Simulation summary

Crystal  Symmetry  System  Theory  Remark  Result
gas-phase reaction NbOI3 → NbOI2 + I  -  -  ωB97M(2)//PBE0-D3(BJ)  not checked against measurements  reaction enthalpy for bond cleavage at 298 K 298.1 kJ/mol
the Rh2Si-terminated MnP-type RhSi(101) / 2.6 O atoms per nm² / Rh2Si-terminated MnP-type RhSi(101) junction  -  listed from the bottom up, close-packed rows parallel, the two leads aligned  RPBE  the same calculation in r2SCAN missed its lab check; an idealized interface; the parted faces rebuild; a lower structure may exist  lowest work of separation over all cuts 2.35 J m⁻²
a free-standing (110) film of 8 cation layers cut from cubic (Fm-3m) HfO2  -  with 3 H2O taken up on each face per 36 Å² cell  r2SCAN+rVV10  not checked against measurements; the film left that phase as it relaxed, and what it became depends on the search; some molecules are loosely bound and turn easily; sensitive to the arrangement of H  cation interlayer distance d_7,8, counted from the higher-vacuum-level face 1.633 angstrom
amorphous InGaZnO₄ cooled from the melt at 3 K/ps  -  O atom (bonded to 2 Ga and 1 Zn at 1.84 to 2.04 Å), no defects, quench #4  HSE06 on r2SCAN geometries  such values missed their lab check; a learned potential made the glass  C_Q(¹⁷O) 5.35 MHz
splitting of gaseous TiS⁻ into a neutral titanium atom and a singly charged sulfur anion  -  -  ωB97M-V//ωB97X-D3(BJ)  not checked against measurements; spin-contaminated; a ground state's spin is unsure  dissociation energy at 0 K 3.71 eV
non-crystalline In–Ga–Zn oxide with [In]:[Ga]:[Zn] = 2:1:2  -  O atom (neighbours Ga at 1.81 Å (which has 4 O), In at 2.11 Å (5 O), In at 2.16 Å (5 O); 2.63 Å from the defect) at interstitial H (charge -1; as H on metal; nearest metals In at 1.8 Å, In at 2.0 Å, In at 3.0 Å, Ga at 3.0 Å and Zn at 3.2 Å)  HSE06 ΔSCF on r2SCAN geometries  not checked against measurements; a learned potential made the glass; usually not the lowest form at this charge; without the cell's charged background, about 0.2 eV higher per unit of positive charge  ΔBE(O 1s) relative to the O mean in the defect-free film -0.10 eV
platinum (Pt)  Fm3̄m  freestanding nanowire (growth direction [100], diameter 1.01 nm), periodic cell of 21 atoms, current parallel to the wire, at 300 K  PBEsol + non-self-consistent spin-orbit coupling  not checked against measurements  G_ball 6.69 G₀; area-normalized ballistic conductance 0.644 ×10¹⁵ S/m²; ballistic conductance per unit area relative to bulk 0.366; (σ/τ)/(σ/τ)_bulk at equal constant τ 0.174
EtOH adsorbed on amorphous SiO2 with 2.1 OSiMe3 and 2.1 OH per nm²  -  coverage 0.69 × 10¹⁴ cm⁻², molecular state  r2SCAN+rVV10  distant slab atoms move, so it may depend on the cell's size; one small patch, and a learned potential made the glass; the surface is metastable, as it has a lower form  deformation energy of the surface 0.19 eV; distortion energy of the adsorbate, E_dist,ads 0.02 eV; interaction term of the adsorption energy, with adsorbate and surface in their deformed geometries -1.03 eV; nonlocal dispersion contribution to the adsorption energy -0.26 eV
gas-phase reaction WOBr2 → WOBr + Br  -  -  ωB97M-V//PBE0-D3(BJ)  not checked against measurements; a ground state's spin is unsure  ΔH_298K of reaction 380.5 kJ/mol
AlBr2Cl adsorbed on Al-terminated Al3Ti(110)  -  -  RPBE//rev-vdW-DF2  the same calculation in rev-vdW-DF2 missed its lab check  Ead (negative = bound) -1.26 eV; formation energy (reference phases: Al(s), HBr(g), HCl(g), H₂(g)) -4.16 eV
free-standing pentagonal PdSe₂ ML with H on one Se site  -  -  dielectric-dependent range-separated hybrid r2SCAN  such values missed their lab check  charge-state transition level (+1/0) referenced to the VBM 1.10 eV; charge-state transition level (+1/0) under the CBM 1.70 eV; charge-state transition energy E(+1/0) on the absolute vacuum scale -5.20 eV; charge-state transition level (0/-1) referenced to the VBM 1.50 eV; charge-state transition level (0/-1) under the CBM 1.30 eV; charge-state transition energy E(0/-1) on the absolute vacuum scale -4.80 eV
C11b MoSi₂ (3̄ 0 1)/(5̄ 1̄ 8) 50° asymmetric grain boundary  -  -  r2SCAN  not checked against measurements  grain boundary energy 2.33 J m⁻²